Simulation summary

r2SCAN run on MgRh2Ga5 (Immm) finished: dNN(Rh–Ga) = 2.48 angstrom, dNN(Mg–Rh) = 2.86 angstrom